1. Fe₂NiB(010) (space group Pnma), film thickness 9.8 Å: DFT (PBEsol) work function φ 3.9 eV
2. YMnCrSi2 (space group I-4m2), Fe substituting for Mn, 1 in 5: HSE06 hybrid DFT (remark: doubtful: the run may have ended in a false, metastable or unconverged electronic or spin state) substitution energy E_sub 0.5 eV
3. MnFe₄Pt₃Ni₂ (space group C2/m): r2SCAN+rVV10 density of electronic states g(E) within roughly 0.4 eV on either side of the Fermi level 0.613 states/eV per atom, spin polarisation of the electronic states near the Fermi level -55.87 %, highest spin moment of any atom 3.801 μB
4. InSb3S6 (space group Cmc21), sheet, 2 layers: rVV10 valence band maximum below the vacuum level 6.0 eV
5. ordered Ba₀.₅Sr₀.₅Te (space group R3m), As_Te (site 2 of 2), substituted fraction x = 1/14: r2SCAN meta-GGA (remark: doubtful: two programs disagree under PBEsol) highest spin moment of any atom 0.608 μB
6. CaO2 (space group C2/c): HSE06 hybrid DFT a 7.106 Å, b 3.566 Å, lattice parameter c 6.687 Å, mass density 3.220 g/cm³, average nearest-neighbour interatomic distance 1.775 Å, angle between the a and c axes of the conventional cell 118.7 deg; vs measured: CaO2 (I4/mmm): density 3.23 g/cm³
7. NiCuAl₂ (space group Fm3̄m): PBEsol+DMFT long-time d-shell moment in the paramagnet (maximum over sites) 0.000 μB, largest instantaneous d-electron local moment 0.912 μB, quasi-particle mass in units of the bare band mass 1.063
8. Y2IrSi (space group Amm2), (010) surface, 6.2 Å film: r2SCAN+D3(BJ)-ATM+SOC (remark: doubtful: it includes the strain energy of another functional's geometry) γ_surf 1.6 J m-2